Calculated properties

Task: estimate the hybrid DFT (HSE06) result for the Si(Ga) defect in β-gallia (4i Wyckoff site, 4 O neighbours, mean distance 1.85 Å).
Answer: distance from the Si atom to its nearest neighbour, O (charge +1) 1.64 Å and displacement of the Si atom from the lattice site (charge +1) 0.02 Å

Q: What does DD-RSH-CAM give for the Si(O) defect in c-indium sesquioxide (remark: this charge state isn't settled)?
A: The distance from the Si atom to its nearest neighbour, O (charge +6) is 1.60 Å, the displacement of the Si atom from the lattice site (charge +6) is 1.96 Å, the distance from the Si atom to its nearest neighbour, O (charge +4) is 1.60 Å and the displacement of the Si atom from the lattice site (charge +4) is 2.68 Å.

Q: What does DD-RSH-CAM give for the Si(Al) defect in rhombohedral lanthanum aluminum oxide (No. 167)?
A: The distance from the Si atom to its nearest neighbour, O (charge +1) is 1.80 Å and the displacement of the Si atom from the lattice site (charge +1) is 0.00 Å.

Task: estimate the hybrid DFT (HSE06) result for interstitial Si in cubic Y2O3 (Ia-3).
Answer: distance from the Si atom to its nearest neighbour, O (charge +4) 1.63 Å, distance from the Si atom to its nearest neighbour, O (charge +2) 1.71 Å, distance from the Si atom to its nearest neighbour, O (charge 0) 1.73 Å and distance from the Si atom to its nearest neighbour, O (charge -2) 1.74 Å

Q: What does DD-RSH-CAM give for the Si(Nb) defect in ζ-niobia?
A: The distance from the Si atom to its nearest neighbour, O (charge +3) is 1.62 Å, the displacement of the Si atom from the lattice site (charge +3) is 1.66 Å, the distance from the Si atom to its nearest neighbour, O (charge -1) is 1.74 Å and the displacement of the Si atom from the lattice site (charge -1) is 0.24 Å.

Task: estimate the hybrid DFT (HSE06) result for the Si(O) defect in tetragonal zirconium oxide (remark: this charge state isn't settled).
Answer: distance from the Si atom to its nearest neighbour, O (charge +6) 1.72 Å, displacement of the Si atom from the lattice site (charge +6) 2.51 Å, distance from the Si atom to its nearest neighbour, O (charge +4) 1.68 Å, displacement of the Si atom from the lattice site (charge +4) 1.83 Å, distance from the Si atom to its nearest neighbour, Zr (charge -2) 2.44 Å and displacement of the Si atom from the lattice site (charge -2) 0.56 Å

Q: What does DFT (r2SCAN) give for Si on Ti's site in tetragonal PbTiO3 (P4mm) (remark: this charge state isn't settled)?
A: The distance from the Si atom to its nearest neighbour, O (charge +2) is 1.65 Å and the displacement of the Si atom from the lattice site (charge +2) is 0.03 Å.

Task: estimate the DD-RSH-CAM result for the Si(O) defect in rutile titanium(IV) oxide (remark: this charge state isn't settled).
Answer: distance from the Si atom to its nearest neighbour, O (charge +6) 1.61 Å, displacement of the Si atom from the lattice site (charge +6) 1.68 Å, distance from the Si atom to its nearest neighbour, O (charge +3) 1.67 Å and displacement of the Si atom from the lattice site (charge +3) 1.63 Å

Q: What does DD-RSH-CAM give for the Si(i) defect in α-aluminium oxide (No. 167)?
A: The distance from the Si atom to its nearest neighbour, O (charge +4) is 1.75 Å, the distance from the Si atom to its nearest neighbour, O (charge +3) is 1.61 Å, the distance from the Si atom to its nearest neighbour, O (charge +2) is 1.65 Å, the distance from the Si atom to its nearest neighbour, O (charge 0) is 1.83 Å, the distance from the Si atom to its nearest neighbour, O (charge -2) is 1.69 Å and the distance from the Si atom to its nearest neighbour, Al (charge -4) is 2.15 Å.

Task: estimate the DFT (r2SCAN) result for Si on O's site in tetragonal BaTiO3 (P4mm) (on the 1b site with 2 Ti neighbours at a mean 2.05 Å) (remark: the perfect host is probably unstable at 0 K).
Answer: distance from the Si atom to its nearest neighbour, O (charge +4) 1.62 Å, displacement of the Si atom from the lattice site (charge +4) 1.50 Å, distance from the Si atom to its nearest neighbour, O (charge +2) 1.72 Å and displacement of the Si atom from the lattice site (charge +2) 1.05 Å

Q: What does DFT (r2SCAN) give for Si on Be's site in wurtzite BeO (P63mc)?
A: The distance from the Si atom to its nearest neighbour, O (charge +2) is 1.63 Å, the displacement of the Si atom from the lattice site (charge +2) is 0.02 Å, the distance from the Si atom to its nearest neighbour, O (charge 0) is 1.72 Å, the displacement of the Si atom from the lattice site (charge 0) is 0.38 Å, the distance from the Si atom to its nearest neighbour, O (charge -2) is 1.84 Å and the displacement of the Si atom from the lattice site (charge -2) is 0.52 Å.

Q: What does DFT (r2SCAN) give for the Si(i) defect in ordered Hf0.5Zr0.5O2 (No. 65)?
A: The distance from the Si atom to its nearest neighbour, O (charge +4) is 1.65 Å, the distance from the Si atom to its nearest neighbour, O (charge +2) is 1.67 Å, the distance from the Si atom to its nearest neighbour, O (charge -2) is 1.80 Å and the distance from the Si atom to its nearest neighbour, Hf (charge -4) is 2.52 Å.

Task: estimate the DD-RSH-CAM result for the Si(i) defect in LiNbO3-type lithium metatantalate (remark: the guest may have taken a host atom's site; this charge state isn't settled).
Answer: distance from the Si atom to its nearest neighbour, O (charge +4) 1.78 Å

Q: What does DD-RSH-CAM give for Si on O's site in ZnInGaO4 (R3m) (on the 3a site with 1 Zn + 3 In neighbours at a mean 2.13 Å) (remark: this charge state isn't settled)?
A: The distance from the Si atom to its nearest neighbour, O (charge +6) is 1.61 Å, the displacement of the Si atom from the lattice site (charge +6) is 2.35 Å, the distance from the Si atom to its nearest neighbour, O (charge +4) is 1.61 Å, the displacement of the Si atom from the lattice site (charge +4) is 3.09 Å, the distance from the Si atom to its nearest neighbour, O (charge +2) is 1.62 Å and the displacement of the Si atom from the lattice site (charge +2) is 2.40 Å.

Task: estimate the DD-RSH-CAM result for the Si(O) defect in ferroelectric orthorhombic hafnium dioxide (at the 4a Wyckoff position with 3 Hf + 1 O neighbours, average distance 2.21 Å).
Answer: distance from the Si atom to its nearest neighbour, O (charge +6) 1.75 Å, displacement of the Si atom from the lattice site (charge +6) 1.75 Å, distance from the Si atom to its nearest neighbour, O (charge +2) 1.71 Å, displacement of the Si atom from the lattice site (charge +2) 1.12 Å, distance from the Si atom to its nearest neighbour, O (charge 0) 1.79 Å and displacement of the Si atom from the lattice site (charge 0) 0.88 Å

Task: estimate the DD-RSH-CAM result for the Si(Zr) defect in ordered PbZr0.5Ti0.5O3 (No. 160) (remark: this charge state isn't settled).
Answer: distance from the Si atom to its nearest neighbour, O (charge +2) 1.62 Å, displacement of the Si atom from the lattice site (charge +2) 0.72 Å, distance from the Si atom to its nearest neighbour, O (charge 0) 1.63 Å, displacement of the Si atom from the lattice site (charge 0) 0.60 Å, distance from the Si atom to its nearest neighbour, O (charge -2) 1.64 Å and displacement of the Si atom from the lattice site (charge -2) 0.80 Å